BeCdSi2P4 (space group I-4) | DFT-r2SCAN | lattice constant a: 5.375 angstrom | cell parameter along the c axis: 10.46 angstrom | mass density: 3.313 g/cc | avg. NN distance r_NN: 2.271 angstrom
In3Ga2As2P3 (space group R3m) | SevenNet-0 (machine-learned potential) (remark: without LO-TO splitting) | highest-frequency Γ mode without LO–TO splitting: 323 cm-1
10H-zinc sulfide (space group P63mc), (11-20) biaxial strain, ε_∥ = +1.5%, ε_⊥ = 0 | GLLB-SC | computed band gap: 3.42 eV [experimental value: unstrained ZnS (zincblende, F-43m): band gap 3.54 eV (300 K, direct)]
MoWPt10 (space group C2/m) | DFT-PBEsol | density of states within about 0.4 eV of the Fermi energy: 0.968 states/eV per atom | G_VRH: 103.5 GPa | modulus of elasticity (Hill average): 277.7 GPa | max. Γ phonon freq. (computed cell): 193.5 cm-1 | ΔH_mix relative to WPt5 (Cmmm) and MoPt5 (Cmmm): -0.393 meV per atom | Poisson's ratio (Hill): 0.341
neon (space group Pm-3n) | HSE06+D3 | computed direct gap E_g,dir: 14.42 eV [experimental value: Ne (solid, Fm-3m): band gap 21.69 eV (0 K)]
NaGeSb (space group P63mc), -1% biaxial strain in the (0001) plane | DFT-HSE06 | computed band gap: 0.60 eV
Na2Pt2P2S7O (space group Cm) | DFT-r2SCAN (remark: doubtful: the cell and its end members may not have kept one structure) | ΔH_mix relative to NaPtPS4 (I4/mcm) and NaPtPO4 (I4/mcm): 13.10 meV per atom
CsBa2TlI6 (space group R3) | DFT-r2SCAN | mass density: 4.106 g/cc | avg. NN distance r_NN: 3.481 angstrom | lattice constant a: 9.108 angstrom | cell parameter along the c axis: 23.19 angstrom | average of the 6 shortest interatomic distances from the Cs site: 3.900 angstrom
Li2TlPO4 (space group I-42m) | LAK | computed band gap: 4.04 eV
La2RuAg (space group P21/m) | PET-OMat-S (machine-learned potential) | cell volume per atom: 26.8 Å3/atom
ScZnAsO (space group R-3m) | HISS | computed band gap: 1.27 eV
TiRh2NiB (space group P4/mmm) | MACE-MPA-0 (machine-learned potential) | formation energy: -0.47 eV atom⁻¹
CdZn3S4 (space group Amm2), -1.6% biaxial strain in the (001) plane | DFT-PBEsol | cell volume per atom: 20.3 Å3/atom
Be3ZnSeTe3 (space group Pm), +1% biaxial strain in the (100) plane | DFT-r2SCAN (remark: without LO-TO splitting) | highest-frequency Γ mode without LO–TO splitting: 508 cm-1
MoNi2Al (space group P4/mmm) | DFT-PBEsol | cell volume per atom: 12.2 Å3/atom
BaSr3SnGe3 (space group Pmm2) | DFT-PBEsol | density of states within about 0.2 eV of the Fermi energy: 0.372 states/eV per atom | G_VRH: 24.21 GPa | modulus of elasticity (Hill average): 59.79 GPa | Poisson's ratio (Hill): 0.235 | v_L (polycrystal): 3.729 km s⁻¹ | aggregate shear-wave velocity V_S: 2.196 km s⁻¹
BaPtZn2 (space group R-3m) | MACE-MPA-0 (machine-learned potential) | cell volume per atom: 24.8 Å3/atom
monoclinic Ba2BiTaO6 | MACE-MPA-0 (machine-learned potential) | cell volume per atom: 16.3 Å3/atom
Ta2Ru (space group I4/mmm) | HSEsol | minimum optical phonon frequency ω_min at the Γ point (imaginary modes negative): 158.5 cm-1
Hg7S2Se2Te3 (space group R3m) | PET-OMat-S (machine-learned potential) (remark: without LO-TO splitting) | highest-frequency Γ mode without LO–TO splitting: 227 cm-1
PdCu4Sb (space group F-43m), +3.38% shear strain between [001] and [110] | DFT-r2SCAN (remark: without LO-TO splitting) | highest-frequency Γ mode without LO–TO splitting: 328 cm-1
Al4P3As (space group R-3m) | DFT-PBEsol | density of states within about 0.2 eV of the Fermi energy: 0.301 states/eV per atom | G_VRH: 53.20 GPa | modulus of elasticity (Hill average): 136.0 GPa | elastic stiffness c11: 170.8 GPa | elastic stiffness c12: 64.22 GPa | elastic stiffness c13: 73.11 GPa
Ti2InN (space group R3m) | DFT-HSE06 (remark: doubtful: it includes the strain energy of another functional's geometry) | formation energy: -1.14 eV atom⁻¹
LaScRu (space group P4/nmm) | DFT-PBEsol | computed band gap: 0.00 eV